DFT results

Task: estimate the DFT-r2SCAN result for Ni3PtZn4 [Pmmm] (remark: metallic, and in good metals electrons carry most of the heat).
Answer: κel at 300 K from the Wiedemann–Franz relation 160 W m⁻¹ K⁻¹, bulk modulus divided by modulus of rigidity 2.54, speed of sound (longitudinal) 5.01 km/s, shear-wave speed cs 2.54 km/s, average speed of sound 2.85 km/s, characteristic Debye temperature Θ 368 K and minimum lattice thermal conductivity 1.1 W m⁻¹ K⁻¹

Task: estimate the DFT-r2SCAN result for Ru2SrGe2B [P4/mmm] (remark: metallic, and in good metals electrons carry most of the heat).
Answer: Wiedemann–Franz estimate of the electron thermal conductivity in PBEsol at 300 K 19 W m⁻¹ K⁻¹, bulk modulus divided by modulus of rigidity 1.44, speed of sound (longitudinal) 5.78 km/s, shear-wave speed cs 3.47 km/s, average speed of sound 3.84 km/s, characteristic Debye temperature Θ 449 K and minimum lattice thermal conductivity 1.1 W m⁻¹ K⁻¹

Q: What does DFT-r2SCAN give for CuLaSi [P63/mmc] (remark: metallic, and in good metals electrons carry most of the heat)?
A: The κel at 300 K from the Wiedemann–Franz relation is 15 W m⁻¹ K⁻¹, the bulk modulus divided by modulus of rigidity is 1.80, the speed of sound (longitudinal) is 5.04 km/s, the shear-wave speed cs is 2.84 km/s, the average speed of sound is 3.16 km/s, the characteristic Debye temperature Θ is 339 K and the minimum lattice thermal conductivity is 0.77 W m⁻¹ K⁻¹.

Q: What does r²SCAN+rVV10 give for BiAg3Se4 [I-42m] (remark: metallic, and in good metals electrons carry most of the heat)?
A: The electronic part of the thermal conductivity (WF law, r2SCAN, 300 K) is 5.4 W m⁻¹ K⁻¹, the bulk modulus divided by modulus of rigidity is 6.43, the speed of sound (longitudinal) is 3.16 km/s, the shear-wave speed cs is 1.14 km/s, the average speed of sound is 1.29 km/s, the characteristic Debye temperature Θ is 127 K and the minimum lattice thermal conductivity is 0.33 W m⁻¹ K⁻¹.

Task: estimate the DFT-r2SCAN result for Ga4Pt2Ba [Immm] (remark: metallic, and in good metals electrons carry most of the heat).
Answer: κel at 300 K from the Wiedemann–Franz relation 42 W m⁻¹ K⁻¹, bulk modulus divided by modulus of rigidity 1.93, speed of sound (longitudinal) 3.94 km/s, shear-wave speed cs 2.18 km/s, average speed of sound 2.43 km/s, characteristic Debye temperature Θ 270 K and minimum lattice thermal conductivity 0.64 W m⁻¹ K⁻¹